DFT results

rev-vdW-DF2 run on CH3 adsorbed on Si-terminated CoSi2(111) precovered with 2.7 Me-amd per nm², 1.49 nm² cell, Me-amd: N,N'-dimethylacetamidinate (remark: the layer has a lower arrangement that the search missed) finished: net charge of the adsorbed species by Bader analysis = -0.67 e, change in surface work function after adsorption = 0.07 eV, highest harmonic vibrational frequency of the adsorbate = 3007 cm-1
r2SCAN+rVV10 run on acetic acid adsorbed on GaN(0001), with H on three in four of the top Ga atoms, coverage 0.95 per nm², intact (remark: the slab has an unscreened polarization field; at best metastable, as a reacted form is lower in r2SCAN+rVV10) finished: net charge of the adsorbed species by Bader partitioning = 0.01 e, vacuum level shift ΔE_vac due to adsorption = -1.05 eV
rev-vdW-DF2 run on OH on CH2CHCH2-precovered Rh(211) (2.8 CH2CHCH2/nm²), 1.07 nm² cell finished: net charge of the adsorbed species by Bader analysis = -0.47 e, change in surface work function after adsorption = 0.08 eV, highest harmonic vibrational frequency of the adsorbate = 3576 cm-1
rev-vdW-DF2 run on atomic H on Ni-precovered (7.8 nm⁻²) Ni/Si-terminated NiSi(111), 1.16 nm² cell finished: net charge of the adsorbed species by Bader analysis = -0.24 e, change in surface work function after adsorption = 0.08 eV, highest harmonic vibrational frequency of the adsorbate = 1383 cm-1